Compound; Symmetry; Case; Theory; Result
BaY2NiO5; Immm; (010) surface plane; r2SCAN meta-GGA; surface energy 1.05 J/m²
In6TeO12; R-3; -; derived from HSE06, and from the study of doping limits (r²SCAN, against HSE06's band edges); span between the two doping limits 2.14 eV
LiAuS; Fddd; -; r²SCAN+rVV10; bulk modulus 46 GPa
Y3CoO6; Cmc21; -; r2SCAN meta-GGA; "density 5.29 g/cm³; energy above competing phases 46 meV/atom; cohesive energy 6.61 eV/atom"